Calculated properties

Compound, Space group, Functional, Density [g/cm3], Formation energy ΔE_cp relative to the most competing phases [meV per atom], Density of states at the Fermi level [per eV per atom]
Pr2Cd3Sb4, P21/m, r²SCAN+rVV10, 6.68, 30, 0.16